MACE-MPA-0 (machine-learned potential) predicts that YCoRuGe2 (yttrium cobalt ruthenium germanide) (space group I-4m2) has a ΔHf of -0.6 eV per atom.
r2SCAN+D3(BJ) predicts that the (001) surface of Cu8Sn (space group I4/mmm) (5.6 Å film) has a surface energy per unit area of 1.9 J/m^2.
r2SCAN predicts that a neutral Ar interstitial in K3BP2 (space group C2/c) (24-atom cell, from the pure elements) has an E_f of 1.1 eV.
PBEsol gives strontium on the tantalum site (SrTa) in Ba2BiTaO6 (barium bismuth tantalum oxide) (space group R-3) (1-in-4 replacement) (remark: doubtful) an energy of substitution of 6.3 eV.
r2SCAN predicts that the (10-10) surface of CoAlF6 (cobalt aluminum fluoride) (space group R-3) (4.3-Å-thick slab) (remark: doubtful: the cells may differ in a second way, such as a distortion that only some of them made, so their differences needn't come from the stated change) has an E_vac − E_VBM of 9.4 eV.
PBEsol predicts that intermetallic Ca2Mg6Y (space group P6/mmm) (remark: doubtful) has a density of states within about 0.2 eV of the Fermi energy of 0.843 states/eV per atom.
PBEsol predicts that a (0001) film of MgAg3Zn3 (about 9 Å thick (on the ordered crystal's own axes), with Hg for the outermost Ag) has a workfunction of 4.4 eV.
LDA predicts that MgAg2SiTe4 (space group I-42m) (remark: doubtful: it includes the strain energy of another functional's geometry) has a ΔHf of -0.2 eV per atom.
WC predicts that potassium on the cesium site (KCs) (site 1 of 2) in Cs3RhF6 (cesium rhodium fluoride) (space group R-3) (1-in-9 replacement) (remark: doubtful: it includes the strain energy of another functional's geometry) has an energy of substitution of -0.2 eV.
r2SCAN predicts that neutral bismuth on the magnesium site (BiMg) (4-fold site) in intermetallic Mg4PdBi (space group C2/c) (periodic cell with 24 atoms) has a maximum atomic displacement in the host lattice of 0.636 Å.
HSE06 predicts that I substituting for S (2-fold site) in InAlS2 (space group C2/m) (1 in 16) (remark: doubtful) has an energy of substitution of 1.0 eV.
HSE06 gives a neutral palladium self-interstitial (Pd_{i}) in intermetallic PdAu2Sn2 (space group C2/c) (pure-element reservoirs, 30-atom supercell) (remark: doubtful: it includes the strain energy of another functional's geometry) an E_f of -0.1 eV.